Simulation summary

crystal & case & method & remark & quadrupole coupling C_Q of ¹⁷O [MHz] & field-gradient asymmetry η \\
\hline
amorphous InGaZnO₄ & O atom (bonded to 1 In, 1 Ga and 2 Zn; 3.18 Å from the defect) at an O vacancy (charge 0; the missing O was bonded to 1 In and 2 Zn; nearest metals Zn at 1.9 Å, In at 1.9 Å, Zn at 2.3 Å, Ga at 2.8 Å and Ga at 3.0 Å) & r2SCAN meta-GGA & such values missed their lab check; a learned potential made the glass & -2.40 & 0.24 \\